Relaxed structures from a DFT study of C on O's site next to W on Hf's site in HfZrO4 (Pc)

They can include metastable forms and reference structures, such as a clean host or a free molecule. Learned potentials proposed many of the starting structures, and made any amorphous part.

A periodic cell (CHf23O95WZr24), relaxed in HSE06:
144
Lattice="-5.2703 -10.0914 5.0721 -5.2277 5.0457 -10.1443 5.2845 -5.0457 -10.1443" pbc="T T T"
Zr -0.105 -1.177 -17.74
O -1.365 -4.865 -16.482
O -1.374 0.188 -16.474
O -0.678 -2.183 -15.936
Hf -2.417 -6.214 -15.215
Hf 0.222 -3.858 -15.216
Hf -2.42 -1.177 -15.22
O -1.169 -4.844 -13.963
O -3.792 -0.176 -13.953
O -3.788 -5.221 -13.935
O -1.162 0.179 -13.947
O -4.511 -7.907 -13.403
O -1.884 -7.217 -13.423
O -4.517 -2.86 -13.415
O 0.749 -2.853 -13.412
O -1.893 -2.174 -13.413
Zr -5.381 -6.229 -12.674
Zr -0.124 -6.212 -12.72
Zr -2.753 -3.854 -12.67
Zr 2.521 -3.85 -12.67
Zr -0.122 -1.176 -12.672
Zr -2.753 1.185 -12.672
Zr -2.728 -8.894 -12.643
O -4.019 -10.264 -11.393
O -1.4 -9.96 -11.383
O 1.254 -5.259 -11.408
O -4.02 -5.219 -11.394
O -1.384 -4.867 -11.408
O 3.882 -4.859 -11.4
O -4.014 -0.18 -11.403
O -1.383 0.183 -11.399
O -3.333 -7.881 -10.862
O -5.952 -7.232 -10.866
O -3.32 -2.854 -10.862
O 1.939 -2.867 -10.865
O -5.946 -2.19 -10.871
O -0.691 -2.197 -10.872
O -3.319 2.196 -10.861
C -0.645 -7.403 -10.809
Hf 0.201 -3.883 -10.152
Hf -2.429 -11.269 -10.13
Hf -5.061 -8.912 -10.134
W 0.167 -8.824 -10.142
Hf -2.462 -6.193 -10.125
Hf 2.836 -6.223 -10.132
Hf -5.067 -3.863 -10.133
Hf -2.423 -1.177 -10.137
Hf -5.049 1.178 -10.138
O -3.788 -10.252 -8.868
O -1.122 -9.834 -8.913
O -3.825 -5.211 -8.858
O 1.438 -5.245 -8.878
O -6.437 -4.871 -8.871
O -1.186 -4.852 -8.881
O 4.078 -4.872 -8.877
O -3.795 -0.174 -8.875
O -6.415 0.176 -8.875
O -1.172 0.177 -8.87
O 0.677 -8.002 -8.37
O -7.131 -2.206 -8.35
O -1.893 -12.231 -8.323
O -4.548 -7.91 -8.329
O -7.165 -7.224 -8.335
O 3.337 -7.221 -8.319
O -4.523 -2.86 -8.339
O 0.719 -2.876 -8.344
O -1.901 -2.174 -8.334
O -4.534 2.184 -8.339
O -1.968 -7.156 -8.246
Zr -0.104 -11.259 -7.613
Zr -2.768 -8.886 -7.586
Zr 2.502 -8.934 -7.611
Zr -5.399 -6.226 -7.59
Zr -0.154 -6.237 -7.627
Zr -8.02 -3.867 -7.596
Zr -2.763 -3.857 -7.597
Zr 2.483 -3.866 -7.604
Zr -5.381 -1.186 -7.597
Zr -0.132 -1.188 -7.597
Zr -2.758 1.184 -7.6
O -4.023 -10.275 -6.326
O 1.234 -10.271 -6.305
O -1.39 -9.909 -6.349
O -9.277 -5.231 -6.319
O -4.018 -5.23 -6.313
O 1.224 -5.234 -6.342
O -6.65 -4.86 -6.319
O -1.381 -4.86 -6.338
O -4.02 -0.177 -6.33
O -1.396 0.18 -6.327
O -0.698 -12.278 -5.792
O -3.336 -7.907 -5.772
O 1.912 -7.893 -5.824
O -5.964 -7.235 -5.788
O -0.704 -7.235 -5.802
O -3.327 -2.851 -5.806
O 1.918 -2.854 -5.803
O -8.588 -2.849 -5.8
O -5.959 -2.187 -5.793
O -0.704 -2.186 -5.784
O -3.335 2.202 -5.802
Hf 0.195 -13.953 -5.06
Hf -2.432 -11.268 -5.076
Hf -5.071 -8.916 -5.06
Hf 0.187 -8.909 -5.065
Hf -7.695 -6.215 -5.054
Hf -2.436 -6.216 -5.071
Hf -5.061 -3.865 -5.058
Hf 0.188 -3.876 -5.072
Hf -2.441 -1.175 -5.061
O -3.816 -10.277 -3.801
O -1.192 -9.914 -3.811
O -9.061 -5.211 -3.788
O -3.809 -5.231 -3.773
O -6.432 -4.857 -3.784
O -1.197 -4.856 -3.803
O -3.807 -0.147 -3.812
O -1.188 0.187 -3.8
O -1.919 -12.274 -3.267
O -4.554 -7.917 -3.258
O -7.173 -7.22 -3.258
O -1.913 -7.226 -3.275
O 0.706 -2.868 -3.262
O -4.505 -2.828 -3.312
O -1.925 -2.163 -3.24
Zr -2.784 -8.904 -2.537
Zr -5.411 -6.228 -2.506
Zr -0.158 -6.225 -2.529
Zr -2.786 -3.853 -2.512
Zr -0.147 -1.179 -2.526
O -4.034 -10.266 -1.255
O -1.418 -9.901 -1.258
O -1.427 -4.881 -1.262
O -4.127 -5.107 -1.231
O -3.367 -7.857 -0.749
O -5.981 -7.251 -0.711
O -0.729 -2.198 -0.725
O -3.31 -2.93 -0.608
Hf -2.455 -11.267 0.004
Hf -5.081 -8.918 0.008
Hf -2.452 -6.22 0.028
O -3.831 -10.276 1.272
O -3.781 -5.316 1.338
O -4.561 -7.93 1.817

A periodic cell (CHf23O95WZr24, charge -1, net moment 1 μB), relaxed in HSE06:
144
Lattice="-5.2703 -10.0914 5.0721 -5.2277 5.0457 -10.1443 5.2845 -5.0457 -10.1443" pbc="T T T"
Zr -0.091 -1.223 -17.716
O -1.477 -4.985 -16.575
O -1.369 0.15 -16.461
O -0.673 -2.26 -15.927
Hf -2.42 -6.211 -15.227
Hf -2.414 -1.199 -15.203
W 0.376 -3.69 -14.958
O -1.166 -4.842 -14.032
O -3.812 -0.182 -13.966
O -1.189 0.223 -13.951
O -3.795 -5.223 -13.949
O -4.516 -7.91 -13.401
O -1.893 -7.203 -13.397
O -4.537 -2.875 -13.407
C 0.733 -2.878 -13.408
O -1.963 -2.105 -13.346
Zr -2.748 -8.897 -12.661
Zr -5.37 -6.222 -12.669
Zr -0.125 -6.196 -12.718
Zr 2.544 -3.904 -12.654
Zr -2.747 -3.848 -12.698
Zr -2.771 1.189 -12.688
Zr -0.159 -1.083 -12.642
O -4.024 -10.256 -11.384
O -1.406 -9.919 -11.383
O 1.269 -5.255 -11.401
O -4 -5.218 -11.405
O 3.911 -4.889 -11.37
O -1.361 -4.843 -11.444
O -4.013 -0.192 -11.417
O -1.405 0.22 -11.382
O -3.325 -7.884 -10.86
O -5.947 -7.231 -10.86
O -0.694 -7.228 -10.875
O -3.311 -2.864 -10.851
O -5.951 -2.196 -10.885
O -3.327 2.194 -10.888
O 1.993 -2.901 -10.78
O -0.678 -2.154 -10.823
Hf -2.414 -6.2 -10.159
Hf 0.225 -3.857 -10.165
Hf -5.059 1.16 -10.159
Hf -2.458 -11.279 -10.104
Hf -5.056 -8.902 -10.135
Hf 0.188 -8.91 -10.138
Hf 2.837 -6.238 -10.123
Hf -5.053 -3.858 -10.129
Hf -2.429 -1.18 -10.135
O -3.81 -10.23 -8.852
O -1.184 -9.907 -8.863
O -3.805 -5.225 -8.879
O 1.451 -5.23 -8.876
O -6.432 -4.872 -8.875
O -1.175 -4.854 -8.904
O 4.091 -4.882 -8.85
O -3.815 -0.186 -8.885
O -6.432 0.178 -8.906
O -1.176 0.171 -8.871
O -7.157 -2.201 -8.364
O -4.531 2.182 -8.393
O -1.895 -12.276 -8.326
O -4.545 -7.906 -8.32
O 0.704 -7.912 -8.339
O -7.173 -7.213 -8.327
O -1.917 -7.208 -8.346
O 3.35 -7.23 -8.32
O -4.542 -2.867 -8.323
O 0.72 -2.879 -8.321
O -1.917 -2.166 -8.316
Zr -0.143 -11.278 -7.598
Zr -2.76 -8.887 -7.585
Zr 2.489 -8.927 -7.597
Zr -5.399 -6.222 -7.597
Zr -0.139 -6.22 -7.621
Zr -8.019 -3.858 -7.598
Zr -2.778 -3.856 -7.608
Zr 2.5 -3.878 -7.6
Zr -0.132 -1.187 -7.601
Zr -5.399 -1.148 -7.555
Zr -2.791 1.16 -7.609
O -4.029 -10.26 -6.303
O 1.182 -10.265 -6.323
O -1.416 -9.913 -6.32
O -9.276 -5.242 -6.321
O -4.022 -5.232 -6.331
O 1.233 -5.239 -6.34
O -6.654 -4.866 -6.322
O -1.392 -4.858 -6.349
O -3.994 -0.192 -6.318
O -1.382 0.198 -6.329
O -3.367 2.246 -5.903
O -0.7 -12.288 -5.781
O -3.339 -7.892 -5.78
O 1.915 -7.911 -5.78
O -5.958 -7.226 -5.782
O -0.717 -7.235 -5.811
O -8.596 -2.862 -5.801
O -3.326 -2.877 -5.779
O 1.931 -2.868 -5.786
O -5.962 -2.214 -5.78
O -0.7 -2.188 -5.797
Hf 0.194 -13.974 -5.054
Hf 0.168 -8.914 -5.069
Hf -7.702 -6.229 -5.06
Hf -2.443 -6.207 -5.074
Hf -5.072 -3.877 -5.057
Hf 0.185 -3.878 -5.085
Hf -2.446 -1.173 -5.092
Hf -2.439 -11.278 -5.05
Hf -5.074 -8.901 -5.042
O -3.815 -10.27 -3.788
O -1.192 -9.917 -3.796
O -9.065 -5.223 -3.786
O -3.823 -5.236 -3.797
O -6.452 -4.864 -3.788
O -1.2 -4.864 -3.82
O -3.815 -0.251 -3.797
O -1.189 0.171 -3.8
O -7.171 -7.239 -3.273
O -1.925 -7.228 -3.278
O 0.699 -2.874 -3.276
O -1.924 -2.179 -3.262
O -1.915 -12.267 -3.235
O -4.553 -7.918 -3.242
O -4.562 -2.882 -3.245
Zr -2.776 -8.907 -2.521
Zr -5.427 -6.233 -2.511
Zr -0.16 -6.228 -2.543
Zr -2.792 -3.855 -2.528
Zr -0.15 -1.193 -2.525
O -4.031 -10.283 -1.25
O -1.406 -9.906 -1.253
O -4.054 -5.23 -1.252
O -1.418 -4.877 -1.28
O -3.356 -7.902 -0.723
O -5.994 -7.235 -0.701
O -3.343 -2.874 -0.7
O -0.732 -2.216 -0.738
Hf -2.457 -11.266 0.006
Hf -5.084 -8.917 0.006
Hf -2.453 -6.222 0.008
O -3.834 -10.272 1.273
O -3.839 -5.236 1.273
O -4.566 -7.92 1.811

A periodic cell (CHf23O95WZr24, charge -2), relaxed in HSE06:
144
Lattice="-5.2703 -10.0914 5.0721 -5.2277 5.0457 -10.1443 5.2845 -5.0457 -10.1443" pbc="T T T"
Zr -0.117 -1.195 -17.742
O -1.365 -4.878 -16.516
O -1.361 0.176 -16.47
O -0.686 -2.205 -15.956
Hf 0.217 -3.887 -15.253
Hf -2.409 -6.217 -15.223
Hf -2.393 -1.172 -15.194
O -3.809 -5.246 -13.952
O -1.171 -4.853 -14.007
O -3.774 -0.179 -13.927
O -1.134 0.153 -13.913
O -1.899 -7.282 -13.491
O 0.763 -2.837 -13.539
O -4.539 -7.924 -13.404
O -4.542 -2.855 -13.419
O -1.873 -2.181 -13.365
Zr -2.75 -8.904 -12.67
Zr -5.401 -6.236 -12.671
Zr -2.78 -3.875 -12.687
Zr 2.46 -3.89 -12.657
Zr -2.724 1.153 -12.654
Zr -0.157 -6.178 -12.634
Zr -0.062 -1.282 -12.586
O -1.655 -5.107 -11.593
O -4.022 -10.293 -11.393
O -1.399 -9.94 -11.406
O -4.136 -5.21 -11.388
O 3.936 -4.814 -11.415
O -4.012 -0.193 -11.407
O -1.379 0.115 -11.373
C 1.201 -5.133 -11.276
O 1.858 -2.586 -11.077
O -3.346 -7.909 -10.889
O -5.961 -7.251 -10.861
O -0.724 -7.304 -10.867
O -3.322 -2.875 -10.858
O -5.955 -2.189 -10.885
O -3.302 2.172 -10.854
O -0.617 -2.308 -10.79
Hf -5.052 1.173 -10.158
Hf -2.44 -11.287 -10.125
Hf -5.071 -8.944 -10.134
Hf 0.203 -8.915 -10.125
Hf -2.453 -6.233 -10.147
Hf 2.832 -6.176 -10.14
Hf -5.085 -3.864 -10.137
Hf -2.392 -1.24 -10.124
W 0.579 -3.875 -10.049
O -1.109 -4.837 -8.995
O -3.785 -10.259 -8.863
O -1.181 -9.905 -8.873
O -3.797 -5.219 -8.874
O -6.427 -4.878 -8.865
O 4.088 -4.88 -8.881
O -3.8 -0.198 -8.902
O -6.432 0.171 -8.902
O -1.173 0.175 -8.866
O 1.426 -5.356 -8.732
O -4.522 -7.89 -8.356
O -7.153 -2.196 -8.367
O -4.534 2.164 -8.352
O -1.88 -12.267 -8.348
O 0.694 -7.956 -8.292
O -7.154 -7.234 -8.319
O -1.909 -7.195 -8.312
O 3.355 -7.238 -8.313
O -4.527 -2.872 -8.341
O -1.927 -2.149 -8.286
O 0.668 -2.916 -8.153
Zr -0.147 -11.279 -7.606
Zr -2.773 -8.89 -7.602
Zr 2.48 -8.902 -7.607
Zr -5.382 -6.224 -7.597
Zr -0.154 -6.204 -7.619
Zr -8.017 -3.865 -7.599
Zr -2.741 -3.869 -7.632
Zr 2.467 -3.865 -7.65
Zr -5.392 -1.186 -7.628
Zr -0.144 -1.176 -7.564
Zr -2.764 1.167 -7.629
O -1.387 -4.85 -6.365
O -4.017 -0.202 -6.359
O 1.231 -10.276 -6.331
O -4.036 -10.174 -6.332
O -1.388 -9.881 -6.331
O -9.256 -5.246 -6.325
O -4.02 -5.219 -6.328
O 1.238 -5.247 -6.28
O -6.645 -4.862 -6.325
O -1.405 0.184 -6.328
O -0.702 -12.257 -5.77
O -3.338 -7.867 -5.778
O 1.941 -7.917 -5.763
O -5.969 -7.249 -5.812
O -0.709 -7.219 -5.766
O -8.598 -2.855 -5.816
O -3.323 -2.866 -5.791
O 1.933 -2.858 -5.762
O -5.961 -2.197 -5.832
O -3.326 2.184 -5.846
O -0.702 -2.172 -5.741
Hf 0.191 -13.96 -5.074
Hf -2.418 -11.21 -5.06
Hf -5.079 -8.906 -5.053
Hf 0.193 -8.9 -5.076
Hf -7.695 -6.219 -5.069
Hf -2.436 -6.2 -5.067
Hf 0.216 -3.864 -5.067
Hf -5.063 -3.85 -5.052
Hf -2.448 -1.179 -5.062
O -3.829 -10.281 -3.792
O -1.194 -9.866 -3.79
O -9.068 -5.225 -3.802
O -3.817 -5.219 -3.796
O -6.438 -4.89 -3.808
O -1.185 -4.853 -3.82
O -3.839 -0.184 -3.826
O -1.195 0.166 -3.81
O -1.932 -12.235 -3.282
O -4.556 -7.916 -3.252
O -7.169 -7.239 -3.282
O -4.554 -2.864 -3.252
O -1.945 -7.199 -3.246
O 0.723 -2.876 -3.242
O -1.924 -2.17 -3.247
Zr -2.786 -8.898 -2.518
Zr -5.414 -6.226 -2.522
Zr -0.154 -6.213 -2.543
Zr -2.801 -3.835 -2.512
Zr -0.149 -1.182 -2.53
O -4.044 -5.236 -1.256
O -1.407 -4.859 -1.275
O -4.055 -10.267 -1.241
O -1.463 -9.914 -1.244
O -3.356 -7.897 -0.713
O -5.974 -7.244 -0.722
O -3.325 -2.893 -0.667
O -0.715 -2.18 -0.731
Hf -2.458 -11.287 0.018
Hf -5.095 -8.915 0.019
Hf -2.458 -6.211 -0.01
O -3.829 -10.273 1.279
O -3.831 -5.254 1.274
O -4.56 -7.924 1.819

A periodic cell (CHf23O95WZr24), relaxed in DD-r2SCAN (20.5% exact exchange):
144
Lattice="-5.2573 -10.0683 5.0593 -5.2122 5.0342 -10.1186 5.2723 -5.0342 -10.1186" pbc="T T T"
Zr -0.102 -1.175 -17.695
O -1.352 -4.851 -16.441
O -1.36 0.19 -16.432
O -0.671 -2.175 -15.882
Hf -2.409 -6.2 -15.177
Hf 0.222 -3.853 -15.179
Hf -2.412 -1.173 -15.182
O -3.785 -5.219 -13.903
O -1.173 -4.826 -13.931
O -3.789 -0.185 -13.921
O -1.166 0.185 -13.915
O -4.506 -7.903 -13.359
O -1.886 -7.192 -13.38
O -4.512 -2.867 -13.37
O 0.739 -2.86 -13.367
O -1.896 -2.159 -13.368
Zr -0.122 -6.197 -12.69
Zr -2.72 -8.878 -12.613
Zr -5.365 -6.215 -12.642
Zr -2.744 -3.848 -12.639
Zr 2.516 -3.845 -12.639
Zr -0.12 -1.174 -12.642
Zr -2.744 1.179 -12.641
O -3.999 -10.246 -11.364
O -1.387 -9.935 -11.352
O 1.261 -5.253 -11.38
O -4.001 -5.212 -11.365
O -1.372 -4.854 -11.38
O 3.881 -4.845 -11.371
O -3.993 -0.185 -11.375
O -1.37 0.184 -11.371
O -3.32 -7.868 -10.823
C -0.637 -7.384 -10.769
O -5.932 -7.213 -10.825
O -3.308 -2.854 -10.822
O 1.937 -2.867 -10.825
O -5.927 -2.182 -10.831
O -0.686 -2.19 -10.832
O -3.306 2.184 -10.821
Hf -2.422 -11.242 -10.104
Hf -5.047 -8.895 -10.109
W 0.166 -8.806 -10.114
Hf -2.458 -6.176 -10.099
Hf 2.829 -6.208 -10.106
Hf -5.054 -3.857 -10.109
Hf 0.2 -3.877 -10.126
Hf -2.417 -1.174 -10.112
Hf -5.036 1.17 -10.114
O -1.129 -9.808 -8.89
O 1.427 -5.242 -8.859
O -6.427 -4.854 -8.852
O 4.059 -4.855 -8.857
O -1.191 -4.836 -8.862
O -3.794 -0.183 -8.856
O -6.406 0.182 -8.856
O -1.177 0.182 -8.851
O -3.786 -10.238 -8.849
O -3.823 -5.208 -8.839
O -1.897 -12.195 -8.291
O 0.668 -7.995 -8.334
O -4.544 -7.906 -8.297
O -7.154 -7.198 -8.304
O 3.32 -7.193 -8.286
O -4.519 -2.866 -8.307
O 0.709 -2.882 -8.313
O -7.12 -2.191 -8.32
O -1.904 -2.16 -8.302
O -4.53 2.166 -8.308
O -1.971 -7.131 -8.216
Zr -0.104 -11.235 -7.593
Zr -2.759 -8.87 -7.569
Zr 2.496 -8.915 -7.593
Zr -5.383 -6.213 -7.571
Zr -0.152 -6.223 -7.607
Zr -7.997 -3.861 -7.578
Zr -2.755 -3.851 -7.578
Zr 2.478 -3.861 -7.586
Zr -5.367 -1.183 -7.58
Zr -0.131 -1.185 -7.579
Zr -2.75 1.178 -7.582
O -4.004 -10.257 -6.31
O 1.238 -10.253 -6.289
O -1.379 -9.885 -6.331
O -9.244 -5.225 -6.303
O -4 -5.223 -6.297
O 1.23 -5.227 -6.326
O -6.624 -4.847 -6.302
O -1.37 -4.847 -6.321
O -4.001 -0.183 -6.314
O -1.385 0.181 -6.311
O -0.694 -12.248 -5.763
O 1.91 -7.881 -5.795
O -5.945 -7.216 -5.76
O -0.699 -7.216 -5.774
O -3.315 -2.85 -5.779
O 1.915 -2.853 -5.775
O -8.563 -2.848 -5.773
O -5.94 -2.18 -5.766
O -0.699 -2.179 -5.756
O -3.324 2.191 -5.775
O -3.323 -7.895 -5.744
Hf -2.428 -11.242 -5.063
Hf 0.186 -8.894 -5.053
Hf -2.431 -6.201 -5.059
Hf 0.187 -3.871 -5.059
Hf 0.194 -13.926 -5.048
Hf -5.058 -8.9 -5.048
Hf -7.675 -6.201 -5.041
Hf -5.048 -3.86 -5.046
Hf -2.435 -1.171 -5.049
O -3.815 -10.263 -3.795
O -1.198 -9.886 -3.803
O -9.046 -5.209 -3.782
O -3.807 -5.228 -3.767
O -6.423 -4.84 -3.776
O -1.203 -4.838 -3.797
O -3.805 -0.156 -3.805
O -1.194 0.192 -3.794
O -1.917 -7.2 -3.256
O -4.501 -2.833 -3.295
O -1.923 -12.236 -3.248
O -4.551 -7.912 -3.24
O -7.162 -7.194 -3.239
O 0.695 -2.875 -3.243
O -1.928 -2.149 -3.221
Zr -2.776 -8.887 -2.531
Zr -5.395 -6.214 -2.499
Zr -0.157 -6.211 -2.524
Zr -2.777 -3.848 -2.507
Zr -0.146 -1.177 -2.52
O -4.017 -10.248 -1.252
O -1.407 -9.876 -1.254
O -1.414 -4.866 -1.259
O -4.106 -5.104 -1.226
O -3.357 -7.846 -0.735
O -5.963 -7.232 -0.695
O -0.724 -2.19 -0.71
O -3.297 -2.932 -0.589
Hf -2.451 -11.241 0.004
Hf -5.069 -8.902 0.007
Hf -2.45 -6.202 0.025
O -3.83 -10.261 1.266
O -3.781 -5.311 1.33
O -4.559 -7.925 1.823

A periodic cell (CHf23O95WZr24, charge -1, net moment 1 μB), relaxed in DD-r2SCAN (20.5% exact exchange):
144
Lattice="-5.2573 -10.0683 5.0593 -5.2122 5.0342 -10.1186 5.2723 -5.0342 -10.1186" pbc="T T T"
Zr -0.085 -1.216 -17.672
O -1.455 -4.961 -16.523
O -1.352 0.158 -16.419
O -0.669 -2.245 -15.881
Hf -2.409 -6.193 -15.188
Hf -2.404 -1.19 -15.166
W 0.37 -3.683 -14.918
O -1.171 -4.83 -13.993
O -3.791 -5.218 -13.916
O -3.806 -0.187 -13.934
O -1.188 0.228 -13.919
O -4.509 -7.903 -13.356
O -1.893 -7.177 -13.352
O -4.529 -2.88 -13.361
C 0.72 -2.886 -13.365
O -1.963 -2.088 -13.303
Zr -0.119 -6.184 -12.682
Zr -2.734 -3.841 -12.666
Zr -2.759 1.185 -12.656
Zr -2.736 -8.877 -12.63
Zr -5.351 -6.205 -12.638
Zr 2.543 -3.895 -12.62
Zr -0.153 -1.081 -12.611
O -4.001 -10.233 -11.355
O -1.388 -9.89 -11.355
O -3.977 -5.208 -11.376
O 1.278 -5.247 -11.37
O -1.346 -4.827 -11.411
O -3.989 -0.195 -11.388
O -1.388 0.225 -11.353
O 3.912 -4.873 -11.342
O -3.309 -7.868 -10.819
O -5.924 -7.208 -10.819
O -0.684 -7.207 -10.833
O -3.294 -2.861 -10.81
O -5.928 -2.185 -10.843
O -0.669 -2.143 -10.781
O -3.311 2.186 -10.848
O 1.994 -2.898 -10.74
Hf -2.446 -11.248 -10.082
Hf -5.04 -8.882 -10.11
Hf 0.193 -8.891 -10.111
Hf -2.406 -6.183 -10.133
Hf 2.832 -6.22 -10.098
Hf -5.037 -3.85 -10.104
Hf 0.226 -3.85 -10.139
Hf -2.421 -1.173 -10.109
Hf -5.043 1.157 -10.133
O -3.8 -5.22 -8.859
O 1.442 -5.224 -8.857
O -6.42 -4.852 -8.855
O -1.177 -4.834 -8.882
O -3.81 -0.192 -8.865
O -6.42 0.187 -8.884
O -1.178 0.18 -8.851
O -3.802 -10.213 -8.834
O -1.184 -9.876 -8.844
O 4.076 -4.861 -8.832
O -4.524 2.168 -8.364
O -1.896 -12.237 -8.296
O -4.538 -7.899 -8.288
O 0.699 -7.904 -8.306
O -7.158 -7.185 -8.296
O -1.916 -7.18 -8.313
O 3.336 -7.2 -8.289
O -4.535 -2.87 -8.291
O 0.713 -2.882 -8.289
O -7.143 -2.182 -8.331
O -1.917 -2.148 -8.283
Zr -0.138 -11.25 -7.579
Zr -2.749 -8.868 -7.567
Zr 2.489 -8.906 -7.577
Zr -5.38 -6.206 -7.579
Zr -0.134 -6.204 -7.602
Zr 2.497 -3.868 -7.583
Zr -7.993 -3.85 -7.579
Zr -2.766 -3.848 -7.588
Zr -0.129 -1.182 -7.583
Zr -2.781 1.159 -7.589
Zr -5.38 -1.143 -7.536
O -4.006 -10.241 -6.288
O 1.192 -10.245 -6.307
O -1.4 -9.886 -6.305
O -9.24 -5.232 -6.305
O -4 -5.224 -6.315
O 1.242 -5.23 -6.323
O -6.625 -4.851 -6.306
O -1.377 -4.843 -6.331
O -3.972 -0.195 -6.302
O -1.367 0.203 -6.313
O -3.355 2.242 -5.879
O -0.693 -12.254 -5.754
O -3.323 -7.878 -5.752
O 1.915 -7.896 -5.751
O -5.936 -7.205 -5.754
O -0.708 -7.214 -5.782
O -8.567 -2.858 -5.773
O -3.31 -2.874 -5.75
O 1.932 -2.864 -5.758
O -5.94 -2.204 -5.752
O -0.691 -2.177 -5.769
Hf 0.171 -8.896 -5.057
Hf -2.435 -6.191 -5.061
Hf 0.186 -3.87 -5.072
Hf -2.437 -1.168 -5.078
Hf 0.196 -13.942 -5.042
Hf -2.431 -11.248 -5.038
Hf -5.059 -8.883 -5.03
Hf -7.679 -6.212 -5.048
Hf -5.056 -3.87 -5.045
O -3.811 -10.253 -3.782
O -1.195 -9.886 -3.79
O -9.046 -5.217 -3.78
O -3.819 -5.232 -3.791
O -6.44 -4.845 -3.782
O -1.202 -4.845 -3.812
O -3.808 -0.258 -3.791
O -1.19 0.178 -3.793
O -7.157 -7.21 -3.255
O -1.925 -7.199 -3.259
O 0.692 -2.878 -3.257
O -1.916 -12.225 -3.217
O -4.546 -7.91 -3.224
O -4.556 -2.887 -3.225
O -1.924 -2.164 -3.242
Zr -2.765 -8.887 -2.515
Zr -5.408 -6.216 -2.507
Zr -0.156 -6.212 -2.537
Zr -2.78 -3.848 -2.522
Zr -0.145 -1.188 -2.519
O -1.403 -4.86 -1.275
O -4.01 -10.262 -1.248
O -1.392 -9.878 -1.249
O -4.032 -5.221 -1.248
O -3.341 -7.887 -0.708
O -5.972 -7.213 -0.686
O -3.329 -2.87 -0.686
O -0.725 -2.205 -0.723
Hf -2.449 -11.237 0.006
Hf -5.069 -8.898 0.005
Hf -2.445 -6.204 0.008
O -3.829 -10.255 1.267
O -3.834 -5.23 1.268
O -4.56 -7.912 1.817
